Computed values

Mo5As4 (space group I4/m), r2SCAN structure by HSE06 + Boltzmann transport with a constant mean free path (remark: not checked against measurements) -> transverse Lorentz-force magnetoresistance Δρ/ρ (mean over three axes, B × MFP = 100 T nm) 1.2 %, transverse Lorentz-force magnetoresistance Δρ/ρ (mean over three axes, B × MFP = 1000 T nm) 28 %, orbital LMR at B × MFP = 100 T nm (mean of three axes) 0.72 %, orbital LMR at B × MFP = 1000 T nm (mean of three axes) 21 %
LiGe (space group I4_1/a), r2SCAN structure by r²SCAN + SOC + Boltzmann transport with a constant mean free path (remark: not checked against measurements; its Fermi surface is small, so slight doping could change this greatly) -> transverse Lorentz-force magnetoresistance Δρ/ρ (mean over three axes, B × MFP = 100 T nm) 3.3 %, transverse Lorentz-force magnetoresistance Δρ/ρ (mean over three axes, B × MFP = 1000 T nm) 160 %, orbital LMR at B × MFP = 100 T nm (mean of three axes) 1.2 %, orbital LMR at B × MFP = 1000 T nm (mean of three axes) 21 %
Bi4I (space group C2/m), r2SCAN structure, axes b < c < a by r²SCAN + SOC + Boltzmann transport with a constant mean free path (remark: not checked against measurements; without dispersion, so weakly bound layers or chains may lie too far apart) -> transverse Lorentz-force magnetoresistance Δρ/ρ (mean over three axes, B × MFP = 100 T nm) 3.9 %, transverse Lorentz-force magnetoresistance Δρ/ρ (mean over three axes, B × MFP = 1000 T nm) 110 %, orbital LMR at B × MFP = 100 T nm (mean of three axes) 2.3 %, orbital LMR at B × MFP = 1000 T nm (mean of three axes) 51 %
LuIrSn (space group P-62m), r2SCAN structure by HSE06 + Boltzmann transport with a constant mean free path (remark: not checked against measurements) -> transverse Lorentz-force magnetoresistance Δρ/ρ (mean over three axes, B × MFP = 100 T nm) 1.5 %, transverse Lorentz-force magnetoresistance Δρ/ρ (mean over three axes, B × MFP = 1000 T nm) 32 %, orbital LMR at B × MFP = 100 T nm (mean of three axes) 0.70 %, orbital LMR at B × MFP = 1000 T nm (mean of three axes) 13 %
WNiP2 (space group P6_3/mmc), r2SCAN structure by r²SCAN + Boltzmann transport with a constant mean free path (remark: not checked against measurements) -> transverse Lorentz-force magnetoresistance Δρ/ρ (mean over three axes, B × MFP = 100 T nm) 1.2 %, transverse Lorentz-force magnetoresistance Δρ/ρ (mean over three axes, B × MFP = 1000 T nm) 60 %, orbital LMR at B × MFP = 100 T nm (mean of three axes) 0.56 %, orbital LMR at B × MFP = 1000 T nm (mean of three axes) 14 %
Li5In4 (space group P-3m1), r2SCAN structure by r²SCAN + Boltzmann transport with a constant mean free path (remark: not checked against measurements) -> transverse Lorentz-force magnetoresistance Δρ/ρ (mean over three axes, B × MFP = 100 T nm) 1.7 %, transverse Lorentz-force magnetoresistance Δρ/ρ (mean over three axes, B × MFP = 1000 T nm) 34 %, orbital LMR at B × MFP = 100 T nm (mean of three axes) 0.86 %, orbital LMR at B × MFP = 1000 T nm (mean of three axes) 27 %
BaNi12B6 (space group R-3m), r2SCAN structure by HSE06 + Boltzmann transport with a constant mean free path (remark: not checked against measurements) -> transverse Lorentz-force magnetoresistance Δρ/ρ (mean over three axes, B × MFP = 100 T nm) 2.2 %, transverse Lorentz-force magnetoresistance Δρ/ρ (mean over three axes, B × MFP = 1000 T nm) 47 %, orbital LMR at B × MFP = 100 T nm (mean of three axes) 1.1 %, orbital LMR at B × MFP = 1000 T nm (mean of three axes) 20 %
Rh2Al9 (space group P21/c), r2SCAN structure, axes a < b < c by HSE06 + Boltzmann transport with a constant mean free path (remark: not checked against measurements) -> transverse Lorentz-force magnetoresistance Δρ/ρ (mean over three axes, B × MFP = 100 T nm) 3.3 %, transverse Lorentz-force magnetoresistance Δρ/ρ (mean over three axes, B × MFP = 1000 T nm) 66 %, orbital LMR at B × MFP = 100 T nm (mean of three axes) 2.0 %, orbital LMR at B × MFP = 1000 T nm (mean of three axes) 32 %
La3GaBr3 (space group Pm-3m), r2SCAN structure by r²SCAN + Boltzmann transport with a constant mean free path (remark: not checked against measurements; without dispersion, so weakly bound layers or chains may lie too far apart) -> transverse Lorentz-force magnetoresistance Δρ/ρ (mean over three axes, B × MFP = 100 T nm) 1.3 %, transverse Lorentz-force magnetoresistance Δρ/ρ (mean over three axes, B × MFP = 1000 T nm) 45 %, orbital LMR at B × MFP = 100 T nm (mean of three axes) 0.35 %, orbital LMR at B × MFP = 1000 T nm (mean of three axes) 3.9 %
TiPdGe (space group P-62m), r2SCAN structure by LAK + Boltzmann transport with a constant mean free path (remark: not checked against measurements) -> transverse Lorentz-force magnetoresistance Δρ/ρ (mean over three axes, B × MFP = 100 T nm) 2.0 %, transverse Lorentz-force magnetoresistance Δρ/ρ (mean over three axes, B × MFP = 1000 T nm) 79 %, orbital LMR at B × MFP = 100 T nm (mean of three axes) 0.66 %, orbital LMR at B × MFP = 1000 T nm (mean of three axes) 12 %
TiSb2 (space group I4/mcm), r2SCAN structure by r²SCAN + Boltzmann transport with a constant mean free path (remark: not checked against measurements) -> transverse Lorentz-force magnetoresistance Δρ/ρ (mean over three axes, B × MFP = 100 T nm) 3.2 %, transverse Lorentz-force magnetoresistance Δρ/ρ (mean over three axes, B × MFP = 1000 T nm) 100 %, orbital LMR at B × MFP = 100 T nm (mean of three axes) 2.6 %, orbital LMR at B × MFP = 1000 T nm (mean of three axes) 42 %
Pd2PbBi (space group Cmc21), r2SCAN structure, axes b < a < c by LAK + Boltzmann transport with a constant mean free path (remark: not checked against measurements) -> transverse Lorentz-force magnetoresistance Δρ/ρ (mean over three axes, B × MFP = 100 T nm) 3.5 %, transverse Lorentz-force magnetoresistance Δρ/ρ (mean over three axes, B × MFP = 1000 T nm) 63 %, orbital LMR at B × MFP = 100 T nm (mean of three axes) 1.4 %, orbital LMR at B × MFP = 1000 T nm (mean of three axes) 21 %
BaRu2Ge2 (space group Fddd), r2SCAN structure, axes a < b < c by PBEsol + Boltzmann transport with a constant mean free path (remark: not checked against measurements) -> transverse Lorentz-force magnetoresistance Δρ/ρ (mean over three axes, B × MFP = 100 T nm) 2.7 %, transverse Lorentz-force magnetoresistance Δρ/ρ (mean over three axes, B × MFP = 1000 T nm) 83 %, orbital LMR at B × MFP = 100 T nm (mean of three axes) 1.4 %, orbital LMR at B × MFP = 1000 T nm (mean of three axes) 35 %
Y3Pt2Ga9 (space group Immm), r2SCAN structure, axes a < b < c by PBEsol + Boltzmann transport with a constant mean free path (remark: not checked against measurements) -> transverse Lorentz-force magnetoresistance Δρ/ρ (mean over three axes, B × MFP = 100 T nm) 2.2 %, transverse Lorentz-force magnetoresistance Δρ/ρ (mean over three axes, B × MFP = 1000 T nm) 53 %, orbital LMR at B × MFP = 100 T nm (mean of three axes) 0.96 %, orbital LMR at B × MFP = 1000 T nm (mean of three axes) 18 %
LiLaBi2 (space group P4/nmm), r2SCAN structure by HSE06 + Boltzmann transport with a constant mean free path (remark: not checked against measurements; without dispersion, so weakly bound layers or chains may lie too far apart) -> transverse Lorentz-force magnetoresistance Δρ/ρ (mean over three axes, B × MFP = 100 T nm) 4.7 %, transverse Lorentz-force magnetoresistance Δρ/ρ (mean over three axes, B × MFP = 1000 T nm) 93 %, orbital LMR at B × MFP = 100 T nm (mean of three axes) 3.1 %, orbital LMR at B × MFP = 1000 T nm (mean of three axes) 38 %
Li2MgIn (space group Fm-3m), r2SCAN structure by HSE06 + Boltzmann transport with a constant mean free path (remark: not checked against measurements) -> transverse Lorentz-force magnetoresistance Δρ/ρ (mean over three axes, B × MFP = 100 T nm) 0.73 %, transverse Lorentz-force magnetoresistance Δρ/ρ (mean over three axes, B × MFP = 1000 T nm) 28 %, orbital LMR at B × MFP = 100 T nm (mean of three axes) 0.38 %, orbital LMR at B × MFP = 1000 T nm (mean of three axes) 15 %
W (space group Im-3m), r2SCAN structure by HSE06 + Boltzmann transport with a constant mean free path (remark: not checked against measurements) -> transverse Lorentz-force magnetoresistance Δρ/ρ (mean over three axes, B × MFP = 100 T nm) 0.98 %, transverse Lorentz-force magnetoresistance Δρ/ρ (mean over three axes, B × MFP = 1000 T nm) 32 %, orbital LMR at B × MFP = 100 T nm (mean of three axes) 0.041 %, orbital LMR at B × MFP = 1000 T nm (mean of three axes) 0.61 %
ScRe2O6 (space group P21/c), r2SCAN structure, axes b < c < a by HSE06 + Boltzmann transport with a constant mean free path (remark: not checked against measurements) -> transverse Lorentz-force magnetoresistance Δρ/ρ (mean over three axes, B × MFP = 100 T nm) 1.2 %, transverse Lorentz-force magnetoresistance Δρ/ρ (mean over three axes, B × MFP = 1000 T nm) 47 %, orbital LMR at B × MFP = 100 T nm (mean of three axes) 0.76 %, orbital LMR at B × MFP = 1000 T nm (mean of three axes) 21 %
LuRh3C (space group Pm-3m), r2SCAN structure by LAK + Boltzmann transport with a constant mean free path (remark: not checked against measurements) -> transverse Lorentz-force magnetoresistance Δρ/ρ (mean over three axes, B × MFP = 100 T nm) 1.2 %, transverse Lorentz-force magnetoresistance Δρ/ρ (mean over three axes, B × MFP = 1000 T nm) 68 %, orbital LMR at B × MFP = 100 T nm (mean of three axes) 0.12 %, orbital LMR at B × MFP = 1000 T nm (mean of three axes) 1.3 %
Rh3Bi2S2 (space group C2/m), r2SCAN structure, axes c < b < a by LAK + Boltzmann transport with a constant mean free path (remark: not checked against measurements) -> transverse Lorentz-force magnetoresistance Δρ/ρ (mean over three axes, B × MFP = 100 T nm) 1.3 %, transverse Lorentz-force magnetoresistance Δρ/ρ (mean over three axes, B × MFP = 1000 T nm) 44 %, orbital LMR at B × MFP = 100 T nm (mean of three axes) 0.48 %, orbital LMR at B × MFP = 1000 T nm (mean of three axes) 12 %
YPdSi (space group Pmmn), r2SCAN structure, axes a < c < b by r²SCAN + SOC + Boltzmann transport with a constant mean free path (remark: not checked against measurements) -> transverse Lorentz-force magnetoresistance Δρ/ρ (mean over three axes, B × MFP = 100 T nm) 3.2 %, transverse Lorentz-force magnetoresistance Δρ/ρ (mean over three axes, B × MFP = 1000 T nm) 70 %, orbital LMR at B × MFP = 100 T nm (mean of three axes) 0.71 %, orbital LMR at B × MFP = 1000 T nm (mean of three axes) 9.3 %
ZrP2 (space group Pnma), r2SCAN structure, axes b < a < c by PBEsol + Boltzmann transport with a constant mean free path (remark: not checked against measurements) -> transverse Lorentz-force magnetoresistance Δρ/ρ (mean over three axes, B × MFP = 100 T nm) 2.4 %, transverse Lorentz-force magnetoresistance Δρ/ρ (mean over three axes, B × MFP = 1000 T nm) 92 %, orbital LMR at B × MFP = 100 T nm (mean of three axes) 0.91 %, orbital LMR at B × MFP = 1000 T nm (mean of three axes) 25 %
ZrMoP (space group P-62m), r2SCAN structure by LAK + Boltzmann transport with a constant mean free path (remark: not checked against measurements) -> transverse Lorentz-force magnetoresistance Δρ/ρ (mean over three axes, B × MFP = 100 T nm) 3.1 %, transverse Lorentz-force magnetoresistance Δρ/ρ (mean over three axes, B × MFP = 1000 T nm) 75 %, orbital LMR at B × MFP = 100 T nm (mean of three axes) 1.8 %, orbital LMR at B × MFP = 1000 T nm (mean of three axes) 34 %
Li3Al2 (space group R-3m), r2SCAN structure by r²SCAN + Boltzmann transport with a constant mean free path (remark: not checked against measurements) -> transverse Lorentz-force magnetoresistance Δρ/ρ (mean over three axes, B × MFP = 100 T nm) 0.92 %, transverse Lorentz-force magnetoresistance Δρ/ρ (mean over three axes, B × MFP = 1000 T nm) 19 %, orbital LMR at B × MFP = 100 T nm (mean of three axes) 0.38 %, orbital LMR at B × MFP = 1000 T nm (mean of three axes) 13 %